Calculated properties

vdW-DF3-opt1 gives Sn₂PbSi₅ (P4̄2m, No. 111) (-1.5% [001] uniaxial strain) a N(E) within ~0.2 eV of E_F of 0.025 states/eV per atom, a strain energy per atom of 1.308 meV atom⁻¹ and a longitudinal stress in uniaxial tension (+) or compression (−) of -1.023 GPa.
LDA predicts that IrPt (Pmma, No. 51) has a N(E) within ~0.2 eV of E_F of 1.556 states/eV per atom.
r2SCAN gives β-tungsten diphosphide (under biaxial strain of +1% in the (001) plane) a N(E) within ~0.2 eV of E_F of 0.177 states/eV per atom, a strain energy per atom of 3.833 meV atom⁻¹ and a mean in-plane normal stress in the tension-positive convention of 4.054 GPa.
HSE06 predicts that ScZrSnN (P-3m1) has a N(E) within ~0.2 eV of E_F of 0.266 states/eV per atom.
r2SCAN predicts that Sn₂GeSi₂ (R3̄m, No. 166) (under biaxial strain of -0.8% in the (0001) plane) has a N(E) within ~0.2 eV of E_F of 0.104 states/eV per atom, a strain energy per atom of 1.459 meV atom⁻¹ and a mean in-plane normal stress in the tension-positive convention of -1.079 GPa.
HISS gives ScRhGe (P6̄2m, No. 189) (using the ScCuGe cell parameters) a N(E) within ~0.2 eV of E_F of 0.250 states/eV per atom.
PBEsol gives Ti₃MoAl₂C₂ (P3m1, No. 156) a N(E) within ~0.2 eV of E_F of 0.342 states/eV per atom, a Voigt–Reuss–Hill shear modulus of 126.2 GPa, a Young's modulus E in the Hill approximation of 300.2 GPa, a second-order elastic constant C11 of 334.7 GPa, a second-order elastic constant C12 of 74.61 GPa and a second-order elastic constant C13 of 83.90 GPa.
r2SCAN predicts that ZrTiNb₂N₄ (Pmmm, No. 47) has a N(E) within ~0.2 eV of E_F of 0.450 states/eV per atom.
r2SCAN+rVV10 predicts that NiCu₄ (I4/m, No. 87) (under biaxial strain of -2.4% in the (001) plane) has a N(E) within ~0.2 eV of E_F of 0.399 states/eV per atom, a strain energy per atom of 7.541 meV atom⁻¹ and a mean in-plane normal stress in the tension-positive convention of -5.055 GPa.
r2SCAN gives CaMgAl₄ (F4̄3m, No. 216) a N(E) within ~0.2 eV of E_F of 0.392 states/eV per atom, a free-carrier plasma energy averaged over all directions of 6.837 eV and a (ρλ)_avg over directions of 10.11 10⁻¹⁶ Ω m².
PBEsol predicts that ZrS (P4/nmm) (+1.6% biaxial strain in the (110) plane, other dimensions held) has a N(E) within ~0.2 eV of E_F of 0.691 states/eV per atom, a strain energy per atom of 9.460 meV atom⁻¹ and a mean in-plane normal stress in the tension-positive convention of 5.069 GPa.
PBEsol+D3(BJ) gives Mg₃SnS₄ (P4/mmm, No. 123) (shear strain of +1.8% between the [100] and [001] directions) a N(E) within ~0.2 eV of E_F of 0.023 states/eV per atom.
r2SCAN+D3(BJ)+SOC predicts that ZrSnS2Te2 (P3m1) has a N(E) within ~0.2 eV of E_F of 0.165 states/eV per atom.
optB88-vdW gives anti-CdCl2-type diyttrium carbide (under biaxial strain of -1.6% in the (0001) plane) a N(E) within ~0.2 eV of E_F of 0.886 states/eV per atom, an average v_F of 2.356 10⁵ m/s, a strain energy per atom of 7.029 meV atom⁻¹ and a mean in-plane normal stress in the tension-positive convention of -3.109 GPa.
rSCAN predicts that ScHf₂N₃ (Immm, No. 71) has a N(E) within ~0.2 eV of E_F of 0.242 states/eV per atom.
LDA predicts that ZnZr₃N₄ (I4/mmm, No. 139) has a N(E) within ~0.2 eV of E_F of 0.230 states/eV per atom.
PBEsol predicts that Ru₂CoAl₄ (R3̄m, No. 166) (+2% [112̄0] uniaxial strain, lateral dimensions fixed) has a N(E) within ~0.2 eV of E_F of 0.523 states/eV per atom, a strain energy per atom of 4.702 meV atom⁻¹ and a longitudinal stress in uniaxial tension (+) or compression (−) of 5.246 GPa.
PBEsol gives TiMoSi (Ima2, No. 46) a N(E) within ~0.2 eV of E_F of 0.696 states/eV per atom, a Voigt–Reuss–Hill shear modulus of 112.2 GPa, a Young's modulus E in the Hill approximation of 283.7 GPa, a free-carrier plasma energy averaged over all directions of 2.320 eV, a (ρλ)_avg over directions of 25.64 10⁻¹⁶ Ω m² and an isotropic Poisson ratio (VRH) of 0.265.
mBEEF predicts that NbW₃ (Immm, No. 71) (at p = 8 GPa) has a N(E) within ~0.2 eV of E_F of 0.371 states/eV per atom and an average v_F of 8.382 10⁵ m/s.
rev-vdW-DF2 gives In3BN4 (P-43m) a N(E) within ~0.2 eV of E_F of 0.052 states/eV per atom, a Voigt–Reuss–Hill shear modulus of 75.21 GPa, a Young's modulus E in the Hill approximation of 194.9 GPa, a second-order elastic constant C11 of 228.8 GPa, a second-order elastic constant C12 of 124.1 GPa and a second-order elastic constant C44 of 95.87 GPa.
LAK gives Pb₂CaSbBr₂Cl (P4/mmm, No. 123) a N(E) within ~0.2 eV of E_F of 0.114 states/eV per atom.
rVV10 gives Sc2Zr2BiSb (I4mm) (on the lattice of Sc2Ti2BiSb) a N(E) within ~0.2 eV of E_F of 0.881 states/eV per atom.
r2SCAN predicts that MgRu2B2 (P4/mbm) has a N(E) within ~0.2 eV of E_F of 0.378 states/eV per atom.
PBEsol predicts that BaLi₂AlS₄ (I222, No. 23) (using the BaAg₂AlS₄ cell parameters) has a N(E) within ~0.2 eV of E_F of 0.948 states/eV per atom.
LDA (VWN)+SOC gives MgY₂Zn (Fm3̄m, No. 225) a N(E) within ~0.2 eV of E_F of 1.115 states/eV per atom and an average v_F of 2.461 10⁵ m/s.
optB86b-vdW+SOC predicts that Ni₆GeSi₂ (P6̄2m, No. 189) has a N(E) within ~0.2 eV of E_F of 0.362 states/eV per atom.
LDA gives MoTi (Pm3̄m, No. 221) a N(E) within ~0.2 eV of E_F of 1.608 states/eV per atom and an average v_F of 4.380 10⁵ m/s.
LDA predicts that Li2In (Cmcm) has a N(E) within ~0.2 eV of E_F of 0.261 states/eV per atom.
r2SCAN gives Zr₄NiPd (P4/mmm, No. 123) a N(E) within ~0.2 eV of E_F of 0.766 states/eV per atom.
TPSS gives ScHfN (P6̄m2, No. 187) a N(E) within ~0.2 eV of E_F of 0.389 states/eV per atom.
HSEsol predicts that AuSi (Immm, No. 71) has a N(E) within ~0.2 eV of E_F of 0.191 states/eV per atom and an average v_F of 7.893 10⁵ m/s.
MS2 predicts that Sr₂PdGa₃ (P6̄m2, No. 187) has a N(E) within ~0.2 eV of E_F of 0.631 states/eV per atom.